{"compound": "Fe₂HfGe", "space_group": "Fm3̄m", "system": "(110) surface, thickness t = 4.2 Å", "method": "PBEsol+DMFT", "maximum long-time d-shell magnetic moment in the paramagnetic phase [Bohr magnetons]": 0.773, "largest instantaneous d-shell magnetic moment [Bohr magnetons]": 1.858, "mass enhancement m*/m": 2.000}
{"compound": "Al₄Pd₃Mn", "space_group": "P4/mmm", "method": "PBEsol+DMFT", "maximum long-time d-shell magnetic moment in the paramagnetic phase [Bohr magnetons]": 1.642, "largest instantaneous d-shell magnetic moment [Bohr magnetons]": 2.418}
{"compound": "NbMg₄SbAs₆", "space_group": "Cm", "method": "PBEsol+DMFT", "maximum long-time d-shell magnetic moment in the paramagnetic phase [Bohr magnetons]": 0.028, "largest instantaneous d-shell magnetic moment [Bohr magnetons]": 1.687}
{"compound": "MnLi₂TeO₆", "space_group": "C2", "system": "neutral lithium vacancy (6-fold site), 30-atom simulation cell", "method": "PBEsol+DMFT", "maximum long-time d-shell magnetic moment in the paramagnetic phase [Bohr magnetons]": 2.906, "largest instantaneous d-shell magnetic moment [Bohr magnetons]": 3.131}
{"compound": "D019 Co₃W", "system": "rhenium-on-tungsten substitution, 1 in every 6 substituted", "method": "PBEsol+DMFT", "maximum long-time d-shell magnetic moment in the paramagnetic phase [Bohr magnetons]": 0.225, "largest instantaneous d-shell magnetic moment [Bohr magnetons]": 1.460}
{"compound": "AlFeMnTi", "space_group": "F4̄3m", "system": "(110) surface, thickness t = 4.1 Å", "method": "PBEsol+DMFT", "maximum long-time d-shell magnetic moment in the paramagnetic phase [Bohr magnetons]": 2.391, "largest instantaneous d-shell magnetic moment [Bohr magnetons]": 2.857}
{"compound": "CoCr₃Te₈", "space_group": "C2/m", "method": "PBEsol+DMFT", "maximum long-time d-shell magnetic moment in the paramagnetic phase [Bohr magnetons]": 3.147, "largest instantaneous d-shell magnetic moment [Bohr magnetons]": 3.404}
{"compound": "HfNb3Mo2N6", "space_group": "P3m1", "method": "PBEsol+DMFT", "maximum long-time d-shell magnetic moment in the paramagnetic phase [Bohr magnetons]": 0.159, "largest instantaneous d-shell magnetic moment [Bohr magnetons]": 1.682}
{"compound": "NiO₂F", "space_group": "C222₁", "method": "PBEsol+DMFT", "maximum long-time d-shell magnetic moment in the paramagnetic phase [Bohr magnetons]": 1.088, "largest instantaneous d-shell magnetic moment [Bohr magnetons]": 1.561}
{"compound": "CrFe2Al", "space_group": "P4/mmm", "system": "(110) surface, 5.9 Å film", "method": "PBEsol+DMFT", "maximum long-time d-shell magnetic moment in the paramagnetic phase [Bohr magnetons]": 0.677, "largest instantaneous d-shell magnetic moment [Bohr magnetons]": 2.215, "mass enhancement m*/m": 1.729}
{"compound": "Cu₂Nb", "space_group": "P6₃/mmc", "method": "PBEsol+DMFT", "maximum long-time d-shell magnetic moment in the paramagnetic phase [Bohr magnetons]": 0.377, "largest instantaneous d-shell magnetic moment [Bohr magnetons]": 1.818, "mass enhancement m*/m": 1.206}
{"compound": "NiTaSi", "space_group": "R3̄m", "system": "(101̄1) surface, thickness t = 6.6 Å", "method": "PBEsol+DMFT", "maximum long-time d-shell magnetic moment in the paramagnetic phase [Bohr magnetons]": 0.060, "largest instantaneous d-shell magnetic moment [Bohr magnetons]": 1.031, "mass enhancement m*/m": 1.075}
{"compound": "wolframite-type WMgO₄", "system": "copper-on-magnesium substitution, 25% Cu substitution", "method": "PBEsol+DMFT", "maximum long-time d-shell magnetic moment in the paramagnetic phase [Bohr magnetons]": 0.932, "largest instantaneous d-shell magnetic moment [Bohr magnetons]": 0.981}
{"compound": "VCrPd6", "space_group": "P4/mmm", "system": "Cd substituting for Pd (next to 4 Cr and 8 Pd), 1 in 24", "method": "PBEsol+DMFT", "maximum long-time d-shell magnetic moment in the paramagnetic phase [Bohr magnetons]": 4.204, "largest instantaneous d-shell magnetic moment [Bohr magnetons]": 4.312}
{"compound": "L12 Co₃V", "system": "(111) surface, thickness t = 4.0 Å", "method": "PBEsol+DMFT", "maximum long-time d-shell magnetic moment in the paramagnetic phase [Bohr magnetons]": 0.434, "largest instantaneous d-shell magnetic moment [Bohr magnetons]": 1.929, "mass enhancement m*/m": 1.706}
{"compound": "CrMn2Ni", "space_group": "Fm-3m", "system": "(110) surface, 6.0 Å film", "method": "PBEsol+DMFT", "maximum long-time d-shell magnetic moment in the paramagnetic phase [Bohr magnetons]": 3.386, "largest instantaneous d-shell magnetic moment [Bohr magnetons]": 3.583}
{"compound": "L21 InPd₂Mn", "system": "(110) surface, thickness t = 8.9 Å", "method": "PBEsol+DMFT", "maximum long-time d-shell magnetic moment in the paramagnetic phase [Bohr magnetons]": 4.098, "largest instantaneous d-shell magnetic moment [Bohr magnetons]": 4.157}
{"compound": "Zr4NbN4", "space_group": "I4/m", "system": "(100) surface, 3.5 Å film", "method": "PBEsol+DMFT", "maximum long-time d-shell magnetic moment in the paramagnetic phase [Bohr magnetons]": 1.067, "largest instantaneous d-shell magnetic moment [Bohr magnetons]": 1.977}
{"compound": "Mn₂VAs", "space_group": "Fm3̄m", "method": "PBEsol+DMFT", "maximum long-time d-shell magnetic moment in the paramagnetic phase [Bohr magnetons]": 0.097, "largest instantaneous d-shell magnetic moment [Bohr magnetons]": 1.847}
{"compound": "Au₂Ti", "space_group": "I4/mmm", "system": "tin-on-titanium substitution, 20% Sn substitution", "method": "PBEsol+DMFT", "maximum long-time d-shell magnetic moment in the paramagnetic phase [Bohr magnetons]": 0.390, "largest instantaneous d-shell magnetic moment [Bohr magnetons]": 1.684}
{"compound": "CoFeSi", "space_group": "P6̄2m", "system": "neutral iron vacancy, 27-atom simulation cell", "method": "PBEsol+DMFT", "maximum long-time d-shell magnetic moment in the paramagnetic phase [Bohr magnetons]": 2.048, "largest instantaneous d-shell magnetic moment [Bohr magnetons]": 2.408}
{"compound": "Co2CuSn4", "space_group": "R-3m", "method": "PBEsol+DMFT", "maximum long-time d-shell magnetic moment in the paramagnetic phase [Bohr magnetons]": 0.143, "largest instantaneous d-shell magnetic moment [Bohr magnetons]": 1.344, "mass enhancement m*/m": 1.280}
{"compound": "ZnNiIrTa", "space_group": "I4̄m2", "method": "PBEsol+DMFT", "maximum long-time d-shell magnetic moment in the paramagnetic phase [Bohr magnetons]": 0.054, "largest instantaneous d-shell magnetic moment [Bohr magnetons]": 1.017, "mass enhancement m*/m": 1.151}
{"compound": "CoLaSrH₆", "space_group": "F4̄3m", "system": "neutral cobalt vacancy, 36-atom simulation cell", "method": "PBEsol+DMFT", "maximum long-time d-shell magnetic moment in the paramagnetic phase [Bohr magnetons]": 0.492, "largest instantaneous d-shell magnetic moment [Bohr magnetons]": 1.331}